When Va_In (q = 0) (next to 6 In and 8 Pd) in tetragonal In₄Pd₃Ir (space group P4/mmm, no. 123) (relative to the pure elements, supercell of 32 atoms) is calculated with r²SCAN, the defect formation energy is 1.43 eV. We ran r2SCAN+SOC on Va_Pt (q = 0) (4-fold site) in tetragonal NiPt₃La₂Si₄ (space group P4̄m2, no. 115) (relative to the pure elements, supercell of 30 atoms) (remark: doubtful: it includes the strain energy of another functional's geometry) and found that its defect formation energy is 2.66 eV. When a neutral Hf vacancy in Hf2InC MAX phase (space group P63/mmc) (32-atom cell, from the pure elements) is calculated with PET-OMat-S (machine-learned potential), the defect formation energy is 4.64 eV. We ran r2SCAN+rVV10+SOC on Fᵢ (q = 0) in monoclinic Ge₅Si₂C (space group Pm, no. 6) (relative to the pure elements, supercell of 32 atoms) (remark: doubtful: it includes the strain energy of another functional's geometry) and found that its defect formation energy is -1.98 eV. When Ga_Si (q = 0) (site 2 of 2) in rhombohedral GaCuSi₂O₆ (space group R3, no. 146) (relative to the pure elements, supercell of 40 atoms) is calculated with MACE-MPA-0 (machine-learned potential), the defect formation energy is 1.80 eV. We ran vdW-DF3-opt1 on Va_W (q = 0) (next to 6 Ta and 2 W) in rhombohedral W₃Ta₂ (space group R3̄m, no. 166) (supercell size: 35 atoms, chemical potential limit: Ta-rich) (remark: doubtful: it includes the strain energy of another functional's geometry) and found that its defect formation energy is 3.40 eV. When a neutral Ni-on-Sc antisite in ScPd2Ni (space group P4/mmm) (32-atom cell, from the pure elements) is calculated with HSE06 (remark: doubtful: it includes the strain energy of another functional's geometry), the defect formation energy is 0.24 eV. When Heᵢ (q = 0) in monoclinic CoBaS₂O₈ (space group C2/m, no. 12) (relative to the pure elements, supercell of 36 atoms) is calculated with HSE06 (remark: doubtful: it includes the strain energy of another functional's geometry), the defect formation energy is 0.23 eV. We ran rev-vdW-DF2 on Nb_Ir (q = 0) in tetragonal IrNbTa₂ (space group P4₂/mmc, no. 131) (relative to the pure elements, supercell of 32 atoms) (remark: doubtful: it includes the strain energy of another functional's geometry) and found that its defect formation energy is 2.10 eV. When Hᵢ (q = 0) in orthorhombic PtRh₆Mn (space group Pmmm, no. 47) (relative to the pure elements, supercell of 32 atoms) is calculated with r2SCAN+rVV10 (remark: doubtful: it includes the strain energy of another functional's geometry), the defect formation energy is 0.03 eV. We ran optB86b-vdW on Va_Se (q = 0) in a sheet of MoWS₃Se (relative to the pure elements, supercell of 36 atoms) (remark: doubtful: it includes the strain energy of another functional's geometry) and found that its defect formation energy is 2.40 eV. When Al_Co (q = 0) in tetragonal Al₄Co (space group I4/mmm, no. 139) (supercell size: 25 atoms, chemical potential limit: Co-rich) is calculated with AM05 (remark: doubtful: it includes the strain energy of another functional's geometry), the defect formation energy is 1.80 eV.